compound & symmetry & system & functional & remark & result \\
\hline
layered lithium niobite & - & +2% biaxial strain in the (11-20) plane & r2SCAN & - & computed smallest direct gap 1.669 eV \\
AgAuSn & I4mm, #107 & - & PBE & doubtful: it includes the strain energy of another functional's geometry & energy of formation -0.02 eV/atom \\
KAgBrI & R3m & - & PBE & - & density 4.342 g/cm³; mean distance to the nearest neighbour 3.099 Å; lattice constant a 4.601 Å; lattice constant c 22.14 Å; mean distance from the K site to its 6 nearest neighbours 3.414 Å \\
MgTe & Fm-3m & +1% biaxial strain in the (001) plane & WC & - & energy relative to the unstrained cell 1.665 meV/atom; mean in-plane stress, positive in tension 1.045 GPa \\